Calculations on the reaction Hf(CH3)2Cp2* → Hf(cyclo[CCHCHCHCH])(CH3)2(Cp)* + H* on Si-terminated HfSi(210) (axes b < c < a) with harmonic transition-state theory on RPBE//rev-vdW-DF2 (remark: an adsorbate's ring lies on the surface, and has nearly left its metal) yield a log10 of the backward rate constant in s⁻¹ (300 °C, per site at unit coverages) of 10.2. With harmonic transition-state theory on rev-vdW-DF2, we obtain for the dissociation step SiI3CH3(a) → CH3(a) + SiI3(a) on the Si-terminated (10-11) slab of hexagonal MoSi2 (remark: this method missed its lab check on barriers; the surface itself rearranges; an adsorbate has partly split) a log10 of the backward rate constant in s⁻¹ (300 °C, per site at unit coverages) of -9.5. With harmonic transition-state theory on RPBE//rev-vdW-DF2, we obtain for the reaction SiHCl3* → SiHCl2* + Cl* on Ru/Si-terminated CsCl-type RuSi(110) precovered with 7.2 Cl per nm² (supercell area of 0.97 nm²) (remark: the layer rearranges into a higher form than its reference, and a lower one may exist; an adsorbed state may be short-lived; the surface itself rearranges; DFT didn't follow the whole path) a log10 of the backward rate constant in s⁻¹ (300 °C, per site at unit coverages) of 3.4. With harmonic transition-state theory on rev-vdW-DF2, we obtain for the reaction Ru(C2H5)Cp(CO)2* + O* → Ru(C2H4)Cp(CO)2* + OH* on Ru(10-15) (remark: this method missed its lab check on barriers; an adsorbate's ring lies on the surface, and has nearly left its metal) a log10 of the backward rate constant in s⁻¹ (300 °C, per site at unit coverages) of -16.0. With harmonic transition-state theory on RPBE//rev-vdW-DF2, we obtain for the reaction Al(CH3CH(CH2)CH3)(EtCp)* → Al(CH3CH(CH2)CH3)* + (EtCp)* on Al/Ru-terminated RuAl(110) a log10 of the backward rate constant in s⁻¹ (300 °C, per site at unit coverages) of 7.2. With harmonic transition-state theory on RPBE//rev-vdW-DF2, we obtain for the dissociation of adsorbed Si2H6 into adsorbed SiH3SiH2 and H on PF3-precovered Ni/Si-terminated NiSi(111) (2.6 PF3/nm²) (supercell area of 1.16 nm²) (remark: the layer rearranges into a higher form than its reference, and a lower one may exist) a log10 of the backward rate constant in s⁻¹ (300 °C, per site at unit coverages) of -1.7. With harmonic transition-state theory on r²SCAN+rVV10//rev-vdW-DF2, we obtain for transfer of C2H5 from the Zn(Me-amd)(C2H5) adsorbate onto the Co(0001) surface, leaving Zn(Me-amd)* (Me-amd: N,N'-dimethylacetamidinate) (remark: the same calculation in rev-vdW-DF2 missed its lab check on barriers; an earlier saddle may be higher; a reactant or product has no intact minimum) a log10 of the backward rate constant in s⁻¹ (300 °C, per site at unit coverages) of -0.1. With harmonic transition-state theory on RPBE//rev-vdW-DF2, we obtain for cyclo[C(CH3)CH2CH2CH2CH]_ads → cyclo[C(CH3)CH2CH2CHCH]_ads + H_ads at the Hf/N-terminated HfN(100) surface a log10 of the backward rate constant in s⁻¹ (300 °C, per site at unit coverages) of 3.1 and a log10 of the reaction probability per collision from the gas (300 °C) of -13.3. Calculations on the reaction Ir(cod)(Cp)* + O* → Ir(cyclo[CCH2CH2CHCHCH2CH2CH])(Cp)* + OH* on Ir(111) (cod: 1,5-cyclooctadiene) with harmonic transition-state theory on RPBE//rev-vdW-DF2 (remark: an adsorbate's ring lies on the surface, and has nearly left its metal; a lower path, on which other bonds change too, may exist) yield a log10 of the backward rate constant in s⁻¹ (300 °C, per site at unit coverages) of -4.2. With harmonic transition-state theory on optB88-vdW//rev-vdW-DF2, we obtain for bond cleavage in SiH2I2* forming SiH2I* + I* on Si-terminated tetragonal WSi2(112) after preadsorption of 5.6 I atoms nm⁻² (supercell area of 1.24 nm²) (remark: the same calculation in rev-vdW-DF2 missed its lab check on clean surfaces' barriers; the surface itself rearranges; the layer rearranges into a higher form than its reference, and a lower one may exist; an adsorbed state may be short-lived; the layer has a lower arrangement that the search missed; may include a further rebuilding of the surface) a log10 of the backward rate constant in s⁻¹ (300 °C, per site at unit coverages) of 1.5. Calculations on the reaction HCl* → Cl* + H* on Ni-terminated δ-Ni2Si(100) (axes b < a < c) precovered with 5.7 Cl per nm² (1.05 nm² cell) with harmonic transition-state theory on r²SCAN+rVV10//rev-vdW-DF2 (remark: the same calculation in rev-vdW-DF2 missed its lab check on clean surfaces' barriers) yield a log10 of the backward rate constant in s⁻¹ (300 °C, per site at unit coverages) of 5.9. With harmonic transition-state theory on optB88-vdW//rev-vdW-DF2, we obtain for the reaction Si2H6* → 2 SiH3* on Co/Si-terminated CoSi(100) precovered with 3.2 Me-amd per nm² (1.56 nm² cell, Me-amd: N,N'-dimethylacetamidinate) (remark: the same calculation in rev-vdW-DF2 missed its lab check on clean surfaces' barriers; the layer has a lower arrangement that the search missed; the saddle has no imaginary mode on a rigid slab) a log10 of the backward rate constant in s⁻¹ (300 °C, per site at unit coverages) of 2.4 and a log10 of the reaction probability per collision from the gas (300 °C, if the layer doesn't block it) of -1.4. Calculations on the reaction Si3H8* → SiH3SiH2* + SiH3* on Si-terminated PtSi(011) (axes b < a < c) precovered with 5.1 F per nm² (supercell area of 1.58 nm²) with harmonic transition-state theory on r²SCAN+rVV10//rev-vdW-DF2 (remark: the same calculation in rev-vdW-DF2 missed its lab check on clean surfaces' barriers; the barrier may be too high, as the path starts above the reactants' lowest state; the surface itself rearranges; the layer rearranges into a higher form than its reference, and a lower one may exist) yield a log10 of the backward rate constant in s⁻¹ (300 °C, per site at unit coverages) of -22.1 and a log10 of the reaction probability per collision from the gas (300 °C, if the layer doesn't block it) of -32.2. With harmonic transition-state theory on RPBE//rev-vdW-DF2, we obtain for the reaction O2* → 2 O* on Rh(111) precovered with 6.0 P per nm² (1.01 nm² cell) (remark: no saddle, as the path falls straight to the products; may be too fast, as any rise to the separated fragments isn't counted; a reactant or product has no intact minimum) a log10 of the backward rate constant in s⁻¹ (300 °C, per site at unit coverages) of -19.5. With harmonic transition-state theory on rev-vdW-DF2, we obtain for the surface reaction CH3CH2I_ads → CH3CHI_ads + H_ads on Mo(110) with 5.3 × 10¹⁴ cm⁻² of preadsorbed I (supercell area of 1.12 nm²) (remark: this method missed its lab check on clean surfaces' barriers; the layer rearranges into a higher form than its reference, and a lower one may exist; the barrier may be too high, as the path starts above the reactants' lowest state) a log10 of the backward rate constant in s⁻¹ (300 °C, per site at unit coverages) of 7.4. Calculations on the reaction Al(dmap)I2* → Al(dmap)I* + I* on Al/Ni-terminated NiAl(110) (dmap: 1-dimethylamino-2-propoxide) with harmonic transition-state theory on optB88-vdW//rev-vdW-DF2 (remark: the same calculation in rev-vdW-DF2 missed its lab check on barriers; the barrier may be too low, as DFT didn't follow the whole path) yield a log10 of the backward rate constant in s⁻¹ (300 °C, per site at unit coverages) of 6.7. With harmonic transition-state theory on rev-vdW-DF2, we obtain for the reaction W(cyclo[CCHCHCHCHCH])* → W* + cyclo[CCHCHCHCHCH]* on W(110) (remark: this method missed its lab check on barriers) a log10 of the backward rate constant in s⁻¹ (300 °C, per site at unit coverages) of 9.6. With harmonic transition-state theory on r²SCAN+rVV10//rev-vdW-DF2, we obtain for the reaction H2* → 2 H* on Al-terminated Al3Ta(110) precovered with 10.0 C per nm² (1.4 nm² cell) (remark: the same calculation in rev-vdW-DF2 missed its lab check on clean surfaces' barriers; the surface itself rearranges; the layer rearranges into a lower form than its reference; counts from the reactant's rearranged layer; may include a further rebuilding of the surface; the products may have a lower form, or attract; a lower path may have been missed) a log10 of the backward rate constant in s⁻¹ (300 °C, per site at unit coverages) of 2.1. Calculations on the elementary step Ta(NH)I3* → TaNI3* + H* on the N-terminated (10-11) surface of ε-phase TaN with harmonic transition-state theory on optB88-vdW//rev-vdW-DF2 (remark: the same calculation in rev-vdW-DF2 missed its lab check on barriers; further bonds break past the saddle) yield a log10 of the backward rate constant in s⁻¹ (300 °C, per site at unit coverages) of -13.6.